Calculated properties

1. fcc Cu Σ7 (111) twist boundary with N, interstitial solute, N/A = 0.86 nm⁻²: DFT-r2SCAN (remark: the solute changed the boundary's structure) shortest N-Cu distance 1.95 Å, Bader charge of the N solute -1.22 e, expansion normal to the boundary, relative to the clean one 0.03 Å